Simulation summary

Compound	Space group	Theory	Result
W3MoSe4S4	P-6m2	r2SCAN+rVV10	calculated E_g (direct) 0.67 eV; calculated band gap including spin-orbit coupling 0.43 eV
Sr-Sn compound SrSn4	Cmcm, orthorhombic	r2SCAN	average net Bader charge per Sr atom 1.34 e; average net Bader charge per Sn atom -0.33 e